According to r2SCAN, an In atom (bonded to 5 O; 3.57 Å from the defect) at an O vacancy (charge 0; the missing O was bonded to 3 In and 1 Zn; nearest metals In at 1.2 Å, In at 2.2 Å, In at 2.4 Å, Zn at 2.6 Å and In at 3.6 Å) in amorphous In-Zn oxide (In:Zn = 2:1) (remark: such values missed their lab check, which had only other elements; a learned potential made the glass; it may ionize in a larger cell) has a quadrupole coupling C_Q of ¹¹⁵In of -131 MHz and a field-gradient asymmetry η of 0.83. At the LAK on r2SCAN geometries level, an O atom (bonded to 2 In and 2 Zn; 3.17 Å from the defect) at an O vacancy (charge +2; the missing O was bonded to 2 In and 1 Zn; nearest metals Zn at 2.3 Å, In at 2.3 Å, In at 2.5 Å, Zn at 3.0 Å and Zn at 3.1 Å) in amorphous In-Zn mixed oxide with a molar In-to-Zn ratio of 5:1 (remark: such values missed their lab check; a learned potential made the glass; the sign means little, as η is near 1) shows a quadrupole coupling C_Q of ¹⁷O of 0.96 MHz. According to HSE06 on r2SCAN geometries, an O atom (bonded to 1 In and 3 Zn; 2.73 Å from the defect) at an O vacancy holding two H (charge +2; as one H on metal and a hydroxyl; the missing O was bonded to 3 In and 1 Zn; nearest metals In at 2.1 Å, In at 2.1 Å, Zn at 2.5 Å, In at 2.6 Å and Zn at 3.2 Å) in amorphous oxide with a metal composition of In:Ga:Zn = 2:1:3 (remark: such values missed their lab check; a learned potential made the glass) has a quadrupole coupling C_Q of ¹⁷O of -0.81 MHz. At the PBEsol level, the band of the bend of OH bonded to In (mixed with the torsion of OH bonded to Si; Si-O stretch of OH bonded to In and Si; 2 modes per cell) at the reacting site before the step In-O-H* + HfCl4 → In-O-HfCl3* + HCl (earlier: InMe3 binds at O-H and loses Me as CH4, then H2O replaces the grafted group's Me with OH, releasing CH4 (twice)) on alpha-cristobalite SiO2 (101) surface carrying 4.9 × 10¹⁴ single silanols/cm² (1.6 nm² cell) (remark: not checked against measurements; rough, from few k-points) shows an infrared intensity (per cell, summed over both in-plane directions) of 150 km/mol. According to transition-state theory on PBEsol with r2SCAN+rVV10's prefactor, an isolated Mn adatom at the A-type step (square microfacet) of Au(111) (remark: the same calculation in r2SCAN+rVV10 missed its lab check on barriers; only a scale, as the barrier is under 3 kT) has a rate per path of hopping on the terrace (100 °C) of 9e+10 s⁻¹, a rate per path of hopping on the terrace (250 °C) of 2e+11 s⁻¹ and a rate per path of hopping on the terrace (400 °C) of 3.2e+11 s⁻¹. At the r2SCAN level, an Ir atom inserted into amorphous MgSiO3 (charge +2, Fermi level at mid-gap, mean over cells' lowest sites) (remark: not checked against measurements; a learned potential made the glass) shows a solution energy (against bulk Ir) of 5.22 eV and a solution energy (against a free Ir atom) of -1.89 eV. At the LAK on r2SCAN geometries level, an O atom (neighbours Zn at 2.00 Å (which has 4 O), In at 2.12 Å (5 O), In at 2.17 Å (5 O), In at 2.42 Å (6 O); 2.68 Å from the defect) at an O vacancy (charge +2; the missing O was bonded to 2 In and 2 Zn; nearest metals Zn at 2.2 Å, Zn at 2.7 Å, In at 2.8 Å, In at 3.0 Å and Zn at 3.1 Å) in amorphous In-Zn mixed oxide with a molar In-to-Zn ratio of 1:2 (remark: such values missed their lab check; a learned potential made the glass; the sign means little, as η is near 1) shows a quadrupole coupling C_Q of ¹⁷O of -2.66 MHz and a field-gradient asymmetry η of 0.92. At the HSE06 on r2SCAN geometries level, a Zn atom (bonded to 4 O; 3.55 Å from the defect) at an O vacancy holding two H (charge 0; as two H on metals; the missing O was bonded to 4 In; nearest metals In at 2.1 Å, In at 2.2 Å, In at 2.5 Å, In at 2.5 Å and Ga at 3.6 Å) in amorphous oxide with a metal composition of In:Ga:Zn = 3:1:2 (remark: such values missed their lab check; a learned potential made the glass) shows a quadrupole coupling C_Q of ⁶⁷Zn of -12.0 MHz. According to r2SCAN+rVV10, the (0001) surface of GaN, three quarters of its topmost gallium atoms capped by NH2 and the remainder by NH3, following adsorption of 1.0 HF per square nanometer (1.05 nm² cell) (remark: the polar slab has an unscreened field) has a mean Bader charge (added F bonded to 1 Ga) of -0.80 e and a mean F-Ga bond length (added F bonded to 1 Ga) of 1.853 Å. According to HSE06, interstitial K (K_i) in ordered Ga0.875Al0.125As (F-43m) (an ordered alloy) (remark: a lower state may be missing; this method missed its lab check) has a highest stable charge of 1 e and a lowest stable charge of 0.00 e. At the LAK on r2SCAN geometries level, an O atom (bonded to 2 Ga and 1 Zn; 3.42 Å from the defect) at an O vacancy (charge 0; the missing O was bonded to 2 Ga and 1 Zn; nearest metals Ga at 1.3 Å, Zn at 1.8 Å, Ga at 2.4 Å, Ga at 2.9 Å and Zn at 3.5 Å) in amorphous Ga-Zn mixed oxide with a molar Ga-to-Zn ratio of 5:1 (remark: such values missed their lab check; a learned potential made the glass) shows a quadrupole coupling C_Q of ¹⁷O of 4.95 MHz. According to r2SCAN, the B–H complex (B_Be–H_i) in wurtzite beryllium oxide (charge 0, Cs symmetry, local vibrational mode: the 3rd highest of 3, a bend or wag of H across its bond to B) has an isotope shift of the harmonic wavenumber (D in place of the defect's H) of -454.0 cm-1, a harmonic H/D wavenumber ratio (D in place of the defect's H) of 1.372 and an isotope shift of the harmonic wavenumber (¹⁸O in place of ¹⁶O at an O 1.51 Å from the defect's B) of -2.3 cm-1. According to HISS, interstitial In near the a-HfO2/a-InGaZn4O7 interface (0.4 Å into the amorphous HfO2 from interface 1, bonded to 4 O at charge +3, bonded to 3 O at charge +1) (remark: one site in one model; includes a wider rearrangement of the stack; the defect moves or rebonds away from this site; not converged with the cell's size; its depth differs with its charge; the same calculation in HSE06 missed its lab check) has an effective correlation energy U (charge +2) of -1.47 eV. At the r2SCAN on HSE06 geometries level, the Ag–N complex (Ag_Zn–N_O) in zinc oxide (charge 0, spin 1, about C1 symmetry, nucleus: N with 3 Zn at 1.97 to 2.08 Å and 1 Ag at 2.02 Å, part of the defect and with the most spin) (remark: the ground state is unsure) shows a quadrupole coupling eQVzz/h of ¹⁴N of -3.73 MHz and a net spin on the atom (in its Voronoi cell) of 0.894 electrons. At the HSE06 level, interstitial O near the interface of Al2O3 on Ga-terminated GaAs(001) (0.7 Å into the GaAs from interface 2, the lower cation-terminated (001) face of GaAs against Al2O3, bonded to 4 Al at charge 0, bonded to 2 Al at charge -2, Fermi level at the VBM of GaAs, against O2 molecules) (remark: one site in one model; the defect moves or rebonds away from this site; not checked against measurements) shows a formation energy (charge 0) of -1.62 eV. At the HSE06 on r2SCAN geometries level, an In atom (bonded to 6 O and 1 H; to 6 O without the defect; 1.97 Å from the defect) at interstitial H (charge -1; as H on metal; nearest metals In at 1.9 Å, In at 2.0 Å, Ga at 3.0 Å, Ga at 3.2 Å and In at 3.4 Å) in amorphous oxide with a metal composition of In:Ga:Zn = 2:3:1 (remark: such values missed their lab check, which had only other elements; a learned potential made the glass; the structure isn't a minimum in HSE06; usually not the lowest form at this charge) shows a quadrupole coupling C_Q of ¹¹⁵In of -303 MHz. According to G0W0@ωB97X-D3(BJ)//ωB97X-D3(BJ), gaseous IrCp(thf) (name: (cyclopentadienyl)(tetrahydrofuran)iridium) (remark: not checked against measurements; a ground state's spin is unsure) has a binding energy of occupied level 1 (counted from the highest, with levels of like energy grouped) of 5.4 eV, a binding energy of occupied level 2 (counted from the highest, with levels of like energy grouped) of 5.8 eV, a binding energy of occupied level 3 (counted from the highest, with levels of like energy grouped) of 6.3 eV, a binding energy of occupied level 4 (counted from the highest, with levels of like energy grouped) of 6.5 eV, a binding energy of occupied level 5 (counted from the highest, with levels of like energy grouped) of 6.9 eV and a binding energy of occupied level 6 (counted from the highest, with levels of like energy grouped) of 7.1 eV. At the LAK on r2SCAN geometries level, an In atom (bonded to 6 O at 2.09 to 2.26 Å) in amorphous oxide with a metal composition of In:Ga:Zn = 4:1:1 (defect-free, quenched sample 7) (remark: such values missed their lab check, which had only other elements; a learned potential made the glass) shows a quadrupole coupling C_Q of ¹¹⁵In of 137 MHz. According to r2SCAN, an extra Bi atom in amorphous Hf41Si11N48 (relaxed from the largest voids, mean over sites) (remark: a learned potential made the glass) has a Bader charge of Bi (at rest) of -0.89 e, a Bader volume of Bi (at rest) of 31.6 Å³, a magnetic moment of Bi (at rest) of 0 μB and a distance from Bi to its nearest atom (at rest) of 2.72 Å. According to rev-vdW-DF2, the surface reaction HCOOH* → HCO* + OH* on Ru(0001) precovered with 1.3 (Cp)/nm² (1.59 nm² cell) (remark: not checked against measurements; an adsorbed state may be short-lived) has a reaction energy (each species adsorbed separately) of -0.52 eV. At the RPBE//rev-vdW-DF2 level, the elementary step cyclo[C(CHO)CHCHCHCH]* → cyclo[C(CO)CHCHCHCH]* + H* on the Ir(100) surface (remark: not checked against measurements) shows a reaction energy (each species adsorbed separately) of -0.36 eV. At the rev-vdW-DF2 level, SiH(CH3)3* → Si(CH3)3* + H* on Mo(110) precovered with 5.3 I/nm² (1.12 nm² cell) (remark: this method missed its lab check on clean surfaces' barriers; any barrier to entering the layer is left out) shows an energy of the transition state relative to the gas-phase reactant of 0.26 eV. According to HSE06, the C–vacancy complex (C_Al–V_O) in sapphire (alumina) (net spin 1 μB at charge -2 and 0 μB at charge -3, in a metastable form at charge -2) (remark: it has rearranged away from the named sites; the same atoms are lower as another defect; one charge is never the lowest (negative U); such energies were too low in their lab check) has a vertical emission energy if radiative (electron capture at charge -2) of 0.30 eV and a vertical photoionization energy (hole release from charge -2) of 7.81 eV. According to r2SCAN ΔSCF on HSE06 geometries, a Si atom (bonded to 1 O at 1.61 Å and 3 N at 1.69 to 1.82 Å; bonded to the added O; 2.3 Å into the amorphous Si3N4 from the interface) at interstitial O (charge -2; 2.6 Å into the amorphous Si3N4 from the interface) in a stack of SiO2 on Si3N4 (remark: atoms' shifts narrowly missed their lab check; one small model of the interface; the frozen core made Si's shifts 12% too large in test molecules) has a core-level Si 2p binding-energy shift (relative to the same atom without the defect) of -1.42 eV.